Simulation summary

Within r²SCAN, BaZn2B3As2N3 in P321 is found to have a shear modulus of 48 GPa and a Young's modulus of elasticity of 114 GPa.
Within r²SCAN+rVV10, trigonal Cs3Y6Sb2AsTe6 in #162 is found to have a shear modulus of 25 GPa and a Young's modulus of elasticity of 62 GPa.
trigonal TiMo2In2C2 in #156 was studied in r²SCAN, where its shear modulus equals 84 GPa and its Young's modulus of elasticity equals 212 GPa.
Within r²SCAN, monoclinic W2MoGaSi5 in #5 is found to have a shear modulus of 165 GPa and a Young's modulus of elasticity of 397 GPa.
orthorhombic CaIrO3 in #62 was studied in r²SCAN, where its shear modulus equals 72 GPa and its Young's modulus of elasticity equals 191 GPa.
Within r²SCAN, sulvanite-type Cu3TaS4 is found to have a shear modulus of 27 GPa and a Young's modulus of elasticity of 67 GPa.
Within r²SCAN, ScCoGa in Pnma is found to have a shear modulus of 47 GPa and a Young's modulus of elasticity of 121 GPa.
tetragonal NaTa12Nb4W5Se2 in #123 was studied in r²SCAN, where its shear modulus equals 50 GPa and its Young's modulus of elasticity equals 136 GPa.